Calculated properties

Q: What does harmonic transition-state theory on rev-vdW-DF2 give for the reaction Mo(PhMe)2* → Mo(cyclo[C(CH2)CHCHCHCHCH])(PhMe)* + H* on Mo(110) precovered with 9.1 CO per nm² (supercell area of 1.75 nm²) (remark: this method missed its lab check on clean surfaces' barriers; any barrier to entering the layer is left out; may be too fast, as any rise to the separated fragments isn't counted)?
A: The log10 of the unblocked reaction probability per gas-surface encounter at 300 °C (no blocking by the layer) is 0.0.

Task: estimate the harmonic transition-state theory on r2SCAN+rVV10//rev-vdW-DF2 result for the surface reaction CH3CH2OH_ads → CH3CHOH_ads + H_ads on Ru(0001) with 5.9 × 10¹⁴ cm⁻² of preadsorbed Cl (supercell area of 1.02 nm²) (remark: the same calculation in rev-vdW-DF2 missed its lab check on clean surfaces' barriers; any barrier to entering the layer is left out).
Answer: log10 of the unblocked reaction probability per gas-surface encounter at 300 °C (no blocking by the layer) -2.2

Q: What does harmonic transition-state theory on RPBE//rev-vdW-DF2 give for the reaction Rh(acac)(cod)* → Rh(CH3C(O)CHC(CH2)O)(cod)* + H* on Rh(211) precovered with 5.6 Al per nm² (1.78 nm² cell, acac: acetylacetonate, cod: 1,5-cyclooctadiene) (remark: may be too fast, as any rise to the separated fragments isn't counted)?
A: The log10 of the reaction probability per incident gas molecule at 300 °C is -6.8.